AlFe2 (P-3m1) was studied in r²SCAN, where its bulk modulus equals 155 GPa.
PaRu3Sc3 (R-3) was studied in r²SCAN, where its bulk modulus equals 129 GPa.